Computed values

| formula | symmetry | case | functional | remark | result |
|---|---|---|---|---|---|
| Y3ScO6 | R-3 | - | r2SCAN | - | electronic contribution to the dielectric constant 3.86; frequency of the softest optical mode at the Brillouin-zone center 108 1/cm; highest zone-centre vibrational frequency including the LO shift 652 1/cm |
| Hf6NiSb2 | P-62m | (10-10) surface, slab: large | the study of adsorption in BEEF-vdW (on RPBE's structures) | - | σ_BEEF-vdW(ΔE_ads(O)) 0.33 eV |
| UIrSn | P-62m | - | r2SCAN | - | volume per atom 21.5 Å³ per atom |
| Mg6CdHf(BO3)6 | R-3 | - | HSE06 | - | computed band gap Eg 5.49 eV |
| NiGe64 | R-3m | - | r2SCAN | - | volume per atom 22.6 Å³ per atom |
| ZrCuSiAs-type LaZnAsO | P4/nmm | - | the study of doping limits (r²SCAN, against HSE06's band edges) | - | p-type Fermi level limit above Ev -0.82 eV; upper limit of the Fermi level under n-type doping, measured down from the CBM 0.22 eV |
| TiSi2-type TiGe2(131) surface | - | - | the study of adsorption in BEEF-vdW (on RPBE's structures) | - | σ_BEEF-vdW(ΔE_ads(O)) 0.30 eV |
| KCdAsO4 | Pnma | - | HSE06 | - | computed band gap Eg 3.76 eV |
| In2Mo3O12 | Pbcn | - | HSE06 | - | computed band gap Eg 5.63 eV |
| InGa3N4 | Cm | - | HSE06 | - | minimum vertical separation between the two lowest conduction bands near the CBM (HSE06, up to 5 eV) 2.60 eV |
| Ba2Ge2Se5 | Pnma | (110) surface | r²SCAN+rVV10 | - | surface energy γ 0.49 J m-2 |
| Sb4P3O16Se(021) surface | Cm | - | r²SCAN+rVV10 | perhaps lowered by a distortion | surface energy γ 0.55 J m-2 |
| BaCo2V2O8 | I41/acd | - | r²SCAN+U | - | calculated density 4.93 g/cm³; ΔE vs. competing phases -23 meV per atom |
| titanite-type CaSi2O5 | C2/c | - | r²SCAN+rVV10 | - | particle elongation (Gibbs–Wulff construction) 1.06; Wulff shape flatness 1.72; relative area of the most exposed facet family in the Wulff construction 36 %; mean specific surface energy of the Wulff polyhedron 1.17 J m-2; formation energy of a 5 nm nanoparticle -3.086 eV per atom; sphericity (Wulff construction) 0.875 |
| Hf6BeSb2 | P-62m | - | r²SCAN+rVV10 | - | magnetization M 0.00 μ_B/atom |
| Gd3InO6(21-34) surface | R-3 | - | r2SCAN | - | surface energy γ 1.24 J m-2 |
| Zr3GaO | Cmcm | - | LDA | - | enthalpy of formation -1.57 eV per atom |
| Cs2PbTe3 | C2/m | (10-1) surface | r²SCAN+rVV10 | perhaps lowered by a distortion | surface energy γ 0.20 J m-2 |
| Mn7InN2 | Fm-3m | - | r2SCAN | the magnetic order is undecided | magnetization M 0.00 μ_B/atom |
| TiRuGe | Ima2 | - | PBEsol | - | enthalpy of formation -0.71 eV per atom |
| Ga7AlAs8 | F-43m | - | the study of doping limits (r²SCAN, against HSE06's band edges) | - | upper limit of the Fermi level under n-type doping, measured down from the CBM -0.30 eV; p-type Fermi level limit above Ev -0.65 eV |
| Ag2CdSiSe3S | Cm | N_Se defect | the study of a defect in HSE06 (with r²SCAN+rVV10's lattice and size correction) | - | defect acceptor charge transition level (CTL) relative to EV from the HSE06 hybrid functional 0.24 eV; HSE06 depth of the defect's deepest level from the nearer band edge 0.24 eV |
| TiVO3(01-12) surface | R-3 | - | r2SCAN | - | surface energy γ 1.39 J m-2 |
| K3AlTe3 | P21/c | - | r²SCAN+rVV10 | - | magnetization M 0.00 μ_B/atom |